Ni₂InSnBi₂ (P4₂/mcm) | r2SCAN | ΔE_f 0.01 eV per atom
Mg3HgTe3Se (R3m) | r2SCAN | ΔE_f -0.90 eV per atom
Ir₂Ni₅Ga (Fmmm) | PBEsol | ΔE_f -0.11 eV per atom
Nb₄GeSe₈ (C2/m), sheet, 1 layer thick | r2SCAN+rVV10 | ΔE_f -0.85 eV per atom
Ba₂Cu₃AgO₄ (C2/m) | r2SCAN+rVV10 (remark: doubtful: it includes the strain energy of another functional's geometry) | ΔE_f -1.50 eV per atom
V2Ga3Si (Fdd2) | r2SCAN | ΔE_f -0.10 eV per atom
NdCuGa₃ (I4mm) | SOGGA (remark: doubtful: it includes the strain energy of another functional's geometry) | ΔE_f -0.54 eV per atom
YVN₂ (P6₃/mmc) | PBEsol | ΔE_f -1.37 eV per atom
Cu₅Zn₆ (Immm) | r2SCAN | ΔE_f -0.08 eV per atom
Pd₃Cu (P6₃/mmc) | MACE-MPA-0 (machine-learned potential) | ΔE_f -0.04 eV per atom
CdSn₃Se₄ (R3̄m) | WC (remark: doubtful: it includes the strain energy of another functional's geometry) | ΔE_f -0.51 eV per atom
Ti₅ZnSb₂ (I4/mcm) | LDA (remark: doubtful: it includes the strain energy of another functional's geometry) | ΔE_f -0.48 eV per atom
Sr3GeO (Imma) | PBEsol | ΔE_f -1.47 eV per atom
Cd₂HgZn₂Se₅ (R3m) | HSE06 | ΔE_f -0.69 eV per atom
Mg₂Rh₃In (Cmmm) | r2SCAN | ΔE_f -0.55 eV per atom
cubic Laves phase EuPt₂ | MACE-MPA-0 (machine-learned potential) | ΔE_f -0.98 eV per atom
La₂WN₄ (Fddd) | r2SCAN | ΔE_f -1.41 eV per atom
Na₂AgBi₃ZrS₈ (C2/m) | MACE-MPA-0 (machine-learned potential) | ΔE_f -0.77 eV per atom
InAu3Sn (Pmmn) | PBEsol | ΔE_f -0.17 eV per atom
CsRbNb₂N₄ (F4̄3m) | PBEsol | ΔE_f -0.87 eV per atom
ZrTaN₃ (Pnma) | PBEsol | ΔE_f -1.40 eV per atom
LiBaSr₃B₃N₆ (R3̄m) | LDA (remark: doubtful: it includes the strain energy of another functional's geometry) | ΔE_f -1.49 eV per atom
Zr2MnCu (P4/mmm) | r2SCAN | ΔE_f -0.04 eV per atom
Sc₄GaGeC₂ (P6̄m2) | r2SCAN+SOC (remark: doubtful: it includes the strain energy of another functional's geometry) | ΔE_f -0.74 eV per atom
Sc₆ZnBi₂ (P6̄2m) | r2SCAN | ΔE_f -0.52 eV per atom
Pt₇Au₂ (P3̄1m) | TM (remark: doubtful: it includes the strain energy of another functional's geometry) | ΔE_f 0.05 eV per atom
Zn₃CdSSeTe₂ (Amm2) | r2SCAN (remark: doubtful: it includes the strain energy of another functional's geometry) | ΔE_f -0.67 eV per atom
Pb₅S₂Se₃ (Immm) | HSE06 | ΔE_f -0.59 eV per atom
Pd₈In (I4/mmm) | HSE06 (remark: doubtful: it includes the strain energy of another functional's geometry) | ΔE_f -0.31 eV per atom
Ta₂WTe₄S₂ (Cm) | PET-MAD-S 1.6 (machine-learned potential) (remark: doubtful: it includes the strain energy of another functional's geometry) | ΔE_f -0.52 eV per atom
Ag₂B₂SSe₃ (P1) | PBEsol | ΔE_f -0.12 eV per atom
Pb2SSe (I41/amd) | PET-OMat-S (machine-learned potential) | ΔE_f -0.55 eV per atom